{"compound": "Rh3V", "space_group": "#221", "system": "-1.2% uniaxial strain parallel to [001]", "method": "r²SCAN", "remark": "without LO-TO splitting", "highest Γ-point phonon frequency [cm-1]": 237}
{"compound": "Au4Se4IBr3", "space_group": "#1", "method": "r²SCAN", "density [g/cm³]": 6.811, "avg. NN distance rNN [Å]": 2.451, "lattice parameter a [Å]": 6.139, "unit-cell parameter b [Å]": 7.632, "lattice constant c [Å]": 8.083, "d_avg (I site to first-shell neighbours) [Å]": 2.623}
{"compound": "K2CsBr3", "space_group": "#71", "system": "P = 6 GPa", "method": "evGW@r²SCAN", "calculated energy gap [eV]": 8.00}
{"compound": "hexagonal WC", "space_group": "#187", "system": "+2.4% uniaxial strain parallel to [0001]", "method": "HSE", "lowest zone-center optical phonon frequency (negative if imaginary) [cm-1]": 532.7}
{"compound": "Al4AgZnAu4Sr2", "space_group": "#12", "system": "P = 0.5 GPa", "method": "GGA-PBEsol", "electronic density of states near the Fermi level (within about 0.4 eV) [states/eV per atom]": 0.340}
{"compound": "Al4Ga3InSb8", "space_group": "#160", "method": "PET-OMat-S (machine-learned potential)", "elastic stiffness coefficient c44 [GPa]": 23.68, "Hill-averaged Poisson ratio": 0.255, "empirically estimated Vickers hardness [GPa]": 3.979, "aggregate compressional wave velocity VP [km s⁻¹]": 4.118, "polycrystalline transverse sound velocity [km s⁻¹]": 2.362, "Debye temperature ΘD from the average sound velocity [K]": 249.0}
{"compound": "VPd3Cu2", "space_group": "P4/mmm", "method": "GGA-PBEsol", "elastic stiffness coefficient c33 [GPa]": 234.3, "elastic stiffness coefficient c44 [GPa]": 113.3, "Drude ħω_p (rms average over x, y and z) [eV]": 5.172, "in-plane Drude plasma frequency [eV]": 5.532, "c-axis Drude plasma frequency [eV]": 4.363, "mean ρ0 × λ over crystal directions [10⁻¹⁶ Ω m²]": 8.128}
{"compound": "GaInAu2Se2Te2", "space_group": "#5", "method": "r²SCAN+rVV10", "volume [Å^3/atom]": 28.4}
{"compound": "TiHfSi", "space_group": "#139", "method": "r²SCAN", "remark": "without LO-TO splitting", "highest Γ-point phonon frequency [cm-1]": 351}
{"compound": "MnFeIr2", "space_group": "I-4m2", "method": "GGA-PBEsol", "remark": "doubtful", "electronic density of states near the Fermi level (within about 0.2 eV) [states/eV per atom]": 1.121, "⟨vF⟩ [10⁵ m/s]": 3.063, "spin polarization P close to the Fermi level [%]": 18.21, "Hill-averaged shear modulus GH [GPa]": 176.1, "E_Hill [GPa]": 436.0, "elastic stiffness coefficient c11 [GPa]": 456.5}
{"compound": "half-Heusler BiCoHf", "method": "DFT-LDA", "volume [Å^3/atom]": 18.5}
{"compound": "SrAuIn", "space_group": "P-1", "method": "PET-OMAD-S (machine-learned potential)", "volume [Å^3/atom]": 25.9}